compound	symmetry	theory	remark	excess enthalpy over a mechanical mixture of Cm In₃Al₄P₂As₅ and Cm In₃Ga₄P₂As₅ [meV atom⁻¹]
monoclinic In₃Al₂Ga₂P₂As₅	Cm	DFT (LDA)	doubtful: it includes the strain energy of another functional's geometry	-0.987